According to r2SCAN meta-GGA, the recoil ejection of HfCl2 from the surface of originally bare monoclinic HfO₂(1̄11) on which O has been replaced by 2 Cl at 5.3 per nm² (outward kick normal to the surface on all of HfCl₂ including shared ligands, 4 Hf-O and 2 Cl-Hf bonds to the surface, Hf 5.73 Å below the highest atom, A = 1.31 nm², T = 0 K) has a mean Bader charge of the O bonded to it (before the kick) of -1.29 e.